DFT results

sapphire (Al₂O₃), scandium substitutional on aluminum, spin state with total moment 1 μB for defect charge +1 and 0 μB for defect charge 0; HISS (remark: such values missed their lab check); vertical emission energy for recombination of a conduction band electron with the defect in charge state +1: 6.96 eV; vertical excitation energy from the VBM to the defect level, initial charge state +1: 2.48 eV
initially bare rutile SnO2(110), after replacing 4.7 O per nm² by S, periodic surface cell, 1.29 nm² in area; r2SCAN+rVV10 (remark: from a provisional projection; sensitive to the slab's thickness); mean S-Sn ICOHP for added S bonded to 3 Sn: -3.85 eV; mean BO(S–Sn) by ICOBI, added S bonded to 3 Sn: 0.59
In_P near the Al₂O₃/InP(001) interface with In termination of the InP, 4.7 Å into the InP from interface 2, the lower cation-terminated (001) face of InP against Al2O3, at a site bonded to 4 In; HSE06 (remark: one site in one model; this method missed its lab check); isotropic In-115 hyperfine coupling constant of the atom with the largest spin density, charge state -1: -80.8 MHz
reaction Hf(CH3O)(MeCp)2(CH3)(NH3)* → Hf(CH3O)(MeCp)2(CH3)(NH2)* + H* on Hf/N-terminated HfN(100); r2SCAN+rVV10//rev-vdW-DF2 (remark: the same calculation in rev-vdW-DF2 missed its lab check; the barrier may be too low, as DFT didn't follow the whole path; the barrier may be far too high, as the path may not begin at the reactant's lowest pose); activation energy (E_a) relative to the adsorbed reactant state: 2.25 eV
near-interface oxygen interstitial in a-Al₂O₃/ML-MoS₂, site 2.1 Å deep on the a-Al₂O₃ side of interface 1, coordination 1 Al + 1 O for q = +2, 2 Al + 1 H for q = -2; TASK (remark: one site in one model; one charge is only metastable; the glass itself may hold the carrier; includes a wider rearrangement of the stack; not converged with the cell's size; an unsure charge correction; the same calculation in HSE06 missed its lab check); CTL (+2/0) referenced to the VBM of single-layer MoS₂: -0.05 eV
orthorhombic HfSi₂ (Cmcm), C49 structure, axes c < a < b, in tension along [001], other stresses relaxed; PBEsol (remark: past the first instability in r2SCAN); σ_true at 22.5% tensile strain: 24.1 GPa
α-cristobalite SiO₂(101) slab bearing 4.9 single silanols (≡Si-OH) per square nanometer of surface, band of the O-H stretch of weakly hydrogen-bonded OH bonded to Si (the lower in wavenumber of 2 such; one mode per cell) at the reacting site before the step O-H* + SiH3(NiPr2) → O-SiH3* + HNiPr2, computational cell 1.6 nm² in area; r2SCAN+rVV10 (remark: not checked against measurements); infrared band strength per cell for out-of-plane polarisation: 18 km/mol
a-Si₃N₄ with 4.3 NH₂/nm² and 4.3 NH/nm², etch step (*N)3SiF + HF(g) → (*N)2SiF2 + *NH (HF breaking the Si-N back bond, with a neighbouring group of the surface as the proton's relay), Si center, neighbors before reaction F (1.61 Å), N (1.74 Å), N (1.74 Å) and N (1.75 Å), scission of the 1.74 Å bond, 1.16 nm² cell; HSE06-D3(BJ)//r2SCAN+rVV10 (remark: not checked against measurements; a proton is already shared or passed in the adsorbed state; one patch of a glass that a learned potential made; one site of one small amorphous model; the surface is metastable, as it has a lower form); E_ads = E(surface + reactant) − E(surface) − E(reactant): -0.80 eV